Q: What does MS-PBEl give for FeCuS (P4/nmm)?
A: The electronic density of states near the Fermi level (within about 0.2 eV) is 0.443 states/eV per atom.

Task: estimate the DFT-PBEsol result for Ti2CuIn (P4/mmm).
Answer: electronic density of states near the Fermi level (within about 0.2 eV) 1.226 states/eV per atom, mean magnitude of the group velocity on the Fermi surface 2.884 10⁵ m/s and spin polarization ratio near the Fermi energy -3.95 %

Task: estimate the MS2 result for YHfGa6 (P4/mmm) (remark: doubtful).
Answer: electronic density of states near the Fermi level (within about 0.2 eV) 0.261 states/eV per atom

Task: estimate the DFT-PBEsol result for ordered Hf0.5Ti0.5Ni3 (P-6m2) (remark: doubtful: the average over energy may be far from the value at the Fermi level itself, and can even change the other way).
Answer: electronic density of states near the Fermi level (within about 0.2 eV) 0.301 states/eV per atom

Task: estimate the SOGGA result for YLaNi4Ga2 (P-6m2).
Answer: electronic density of states near the Fermi level (within about 0.2 eV) 0.606 states/eV per atom

Q: What does SCAN+rVV10 give for antiperovskite La3AlC?
A: The electronic density of states near the Fermi level (within about 0.2 eV) is 0.620 states/eV per atom.

Task: estimate the HSE12s result for HfCuNiAl (P6_3mc).
Answer: electronic density of states near the Fermi level (within about 0.2 eV) 0.447 states/eV per atom

Q: What does DFT-r2SCAN give for TiVC2 (P3m1) (on the lattice of TiSiC2)?
A: The electronic density of states near the Fermi level (within about 0.2 eV) is 0.467 states/eV per atom and the mean magnitude of the group velocity on the Fermi surface is 3.613 10⁵ m/s.